Q: What does r2SCAN+U give for garnet-type Na3Li3Cr2F12?
A: The E_form is -3.13 eV per atom.